First-principles data

## monoclinic hafnia, lutetium substitutional on hafnium adjacent to a tantalum substitutional on hafnium ($\mathrm{Lu_{Hf}}$–$\mathrm{Ta_{Hf}}$), charge +1, spin 1/2, about C1 symmetry, nucleus: O with 2 Hf at 2.14 to 2.16 Å and 1 Lu at 2.33 Å, with the most spin
r2SCAN on HSE06 geometries results
remark: in a test radical the isotropic part was over 25% off the all-electron value
a$_{iso}$(¹⁷O): -76.6 MHz
¹⁷O anisotropic HFCC A$_{aniso}$ (A∥ = A$_{iso}$ + 2A_aniso): -97.1 MHz